Ti4N3 [Cmmm, No. 65]
functional: PBEsol
bulk resistivity at room temperature: 25 micro-ohm cm

CoAuSn4 [P4/mmm, No. 123]
functional: rMS-RPBEl
heat of formation: -0.1 eV atom⁻¹

Cd4Zn2SeS3Te2 [C2, No. 5]
functional: HSE06
computed VBM–CBM gap: 1.4 eV

PdNi2Ga [P4/mmm, No. 123]
functional: HSE06
remark: doubtful: it relaxed to a cell whose proportions differ from the given one's by over 8%
wavenumber of the lowest-lying optical phonon at the Brillouin zone centre (negative if imaginary): 110.1 cm^-1